Calculated properties

- process WOF₄(g) + e⁻ → WF₄(g) + O⁺(g) + 2e⁻: ωB97M-V//ωB97X-D3(BJ) (remark: not checked against measurements) thermochemical threshold energy at 0 K 20.66 eV
- gas-phase dissociative ionization e⁻ + InMe(NHMe) → InMe + NHMe⁺ (rearranged) + 2 e⁻: r²SCAN-D4//ωB97X-D3(BJ) (remark: not checked against measurements) thermochemical threshold energy at 0 K 7.51 eV
- the gas-phase dissociative ionization e⁻ + RhH(PF3) → Rh(PF3) + H⁺ + 2 e⁻: B2GP-PLYP-D3(BJ)//ωB97X-D3(BJ) (remark: not checked against measurements) thermochemical threshold energy at 0 K 16.30 eV
- gas-phase dissociative electron attachment e⁻ + GeMeCl3 → GeMeCl2⁻ + Cl: PBE0-D3(BJ)//ωB97X-D3(BJ) (remark: not checked against measurements) thermochemical threshold energy at 0 K 1.20 eV
- gas-phase ion-pair formation e⁻ + EtCpH → C6H7⁺ (SMILES [CH2]C1=CC=CC1) + CH3⁻ + e⁻, parent molecule: 1-ethylcyclopentadiene: ωB97M-V//ωB97X-D3(BJ) (remark: not checked against measurements) thermochemical threshold energy at 0 K 9.81 eV
- gas-phase reaction e + IrI(CO) → CO⁺ + IrI + 2e: B2GP-PLYP-D3(BJ)//ωB97X-D3(BJ) (remark: not checked against measurements; a ground state's spin is unsure) thermochemical threshold energy at 0 K 16.56 eV
- gas-phase DI process SnH₂(AsH₃) + e⁻ → AsH₃ + [SnH₂]⁺ (loosely bound adduct of its fragments) + 2 e⁻: B2GP-PLYP-D3(BJ)//ωB97X-D3(BJ) (remark: not checked against measurements) thermochemical threshold energy at 0 K 8.20 eV
- the gas-phase ion-pair formation e⁻ + B(NH3) → B⁻ + NH3⁺ + e⁻: r²SCAN-D4//ωB97X-D3(BJ) (remark: not checked against measurements; the neutral has a lower form) thermochemical threshold energy at 0 K 10.10 eV
- electron-impact cracking of SiH₃SiH gas to SiH⁺ + SiH₃ + 2e⁻: B2GP-PLYP-D3(BJ)//ωB97X-D3(BJ) (remark: not checked against measurements) thermochemical threshold energy at 0 K 10.43 eV
- gas-phase dissociative ionization e⁻ + WO2(OMe)2 → WO(OMe)2 + O⁺ + 2 e⁻: r²SCAN-D4//ωB97X-D3(BJ) (remark: not checked against measurements) thermochemical threshold energy at 0 K 20.99 eV
- the gas-phase ion-pair formation e⁻ + SnF4(NH3) → SnF4⁻ + NH3⁺ + e⁻: ωB97M-V//ωB97X-D3(BJ) (remark: not checked against measurements) thermochemical threshold energy at 0 K 8.82 eV
- gas-phase dissociative ionization e⁻ + FeCpEt(CO) → FeCpEt⁺ + CO + 2 e⁻: ωB97M-V//ωB97X-D3(BJ) (remark: not checked against measurements; a ground state's spin is unsure; a structure keeps a stray imaginary mode) thermochemical threshold energy at 0 K 7.96 eV
- gas-phase dissociative ionization e⁻ + AlF3(py) → AlF2(py)⁺ + F + 2 e⁻, py: pyridine: B2GP-PLYP-D3(BJ)//ωB97X-D3(BJ) (remark: not checked against measurements) thermochemical threshold energy at 0 K 12.65 eV
- gas-phase DEA reaction IrHF₃ + e⁻ → IrF₃⁻ + H: CCSD(T)//ωB97X-D3(BJ) (remark: not checked against measurements; a ground state's spin is unsure) thermochemical threshold energy at 0 K -0.52 eV
- polar dissociation of an isolated AsO₂Br molecule to AsO₂⁺ and Br⁻ by electron impact: CCSD(T)//ωB97X-D3(BJ) (remark: not checked against measurements) thermochemical threshold energy at 0 K 9.52 eV
- gas-phase dissociative electron attachment e⁻ + pyrrolidine → C4H8N⁻ (SMILES [CH]1CCCN1) + H: CCSD(T)//ωB97X-D3(BJ) (remark: not checked against measurements) thermochemical threshold energy at 0 K 4.11 eV
- process CrOF₄(g) + e⁻ → CrOF₃(g) + F⁺(g) + 2e⁻: PBE0-D3(BJ)//ωB97X-D3(BJ) (remark: not checked against measurements; the double hybrid and the other functionals disagree) thermochemical threshold energy at 0 K 18.93 eV
- the gas-phase dissociative electron attachment e⁻ + Hdmpd → CH3CCHC(CH2)CH3⁻ + CH3, parent molecule: 2,4-dimethyl-1,3-pentadiene: PBE0-D3(BJ)//ωB97X-D3(BJ) (remark: not checked against measurements) thermochemical threshold energy at 0 K 3.10 eV
- polar dissociation of an isolated GeClBr₂ molecule to GeClBr⁺ and Br⁻ by electron impact: PBE0-D3(BJ)//ωB97X-D3(BJ) (remark: not checked against measurements) thermochemical threshold energy at 0 K 8.07 eV
- electron-impact polar dissociation of AsCl gas to Cl⁻ + As⁺: PBE0-D3(BJ)//ωB97X-D3(BJ) (remark: not checked against measurements; an atom's spin-orbit lowering may be too small) thermochemical threshold energy at 0 K 9.53 eV
- gas-phase ion-pair formation e⁻ + Ir(MeCp)(C4H6) → Ir(C4H6)⁺ + MeCp⁻ + e⁻, ligand: butadiene: r²SCAN-D4//ωB97X-D3(BJ) (remark: not checked against measurements) thermochemical threshold energy at 0 K 10.10 eV
- inelastic electron–H₂S₂ collision yielding the cation SH⁺ and the anion SH⁻ in the gas phase, parent molecule: disulfane: B2GP-PLYP-D3(BJ)//ωB97X-D3(BJ) (remark: not checked against measurements) thermochemical threshold energy at 0 K 10.67 eV
- gas-phase dissociative ionization e⁻ + InH2Et → InH2 + C2H5⁺ + 2 e⁻: ωB97M-V//ωB97X-D3(BJ) (remark: not checked against measurements) thermochemical threshold energy at 0 K 10.51 eV
- gas-phase dissociative electron attachment e⁻ + InCl3(NHMe2) → InCl3⁻ + HNMe2: r²SCAN-D4//ωB97X-D3(BJ) (remark: not checked against measurements) thermochemical threshold energy at 0 K -1.03 eV